First-principles data

r2SCAN gives a neutral Nb antisite on the Ti site (site 1 of 2) in ZrTi4NbN6 (space group P2/m, No. 10) (24-atom cell) a DOS within ~0.4 eV of E_F of 0.427 states/eV per atom. HSE06 predicts that Rb2CdZn2O4 (110) (space group C2/m, No. 12) (9.8 Å film) (remark: doubtful: the cells may differ in a second way, such as a distortion that only some of them made, so their differences needn't come from the stated change) has a computed minimum direct energy gap of 3.123 eV. SCAN+rVV10 gives Sn substituting for Al in YScPt4Al2 (space group P-6m2) (1 in 8) a DOS within ~0.4 eV of E_F of 0.470 states/eV per atom. PBEsol predicts that NaRhS2 (space group P-3m1, No. 164) has a Debye temperature Θ_D from the average sound velocity of 367.4 K. vdW-DF3-opt1 predicts that a neutral Zn antisite on the Pt site in Sc4PtZn2Ga (space group R-3m, No. 166) (32-atom cell) has a DOS within ~0.4 eV of E_F of 0.637 states/eV per atom. r2SCAN gives a substitutional Mn impurity at the Cu site (site 1 of 4) in Ag3Cu7 (space group R-3m, No. 166) (4.76% Mn) a DOS within ~0.4 eV of E_F of 0.294 states/eV per atom, a near-E_F spin polarization of -4.51 %, a total magnetization of the cell of 4.308 μ_B and a largest atomic spin magnetic moment of 4.084 μ_B. mBEEF gives La3YSc2O6 (space group C2/m) (remark: doubtful: it includes the strain energy of another functional's geometry) a formation energy from the elements of -3.1 eV/atom. HSE06 gives ZrTaSi (space group I4/mmm, No. 139) a computed E_g of 0.0 eV. OFR2 predicts that ThCl4 (101) (space group I41/a, No. 88) (11.5 Å film) (remark: doubtful: it includes the strain energy of another functional's geometry) has a surface energy σ of 0.2 J/m2. r2SCAN gives a substitutional Se impurity at the Br site (site 3 of 5) in Li4CuBr5 (space group R3m, No. 160) (1 in 15) an energy of substitution of 0.9 eV. M06-2X predicts that CuAuF5 (space group C2/c) has a computed widest DOS gap near the Fermi level E_F of 7.348 eV, a computed E_gap (HOMO-LUMO) of 7.348 eV and a largest atomic spin magnetic moment of 0.892 μ_B. r2SCAN gives Ta5W4Mo (space group P4/mmm) a DOS within ~0.2 eV of E_F of 0.696 states/eV per atom.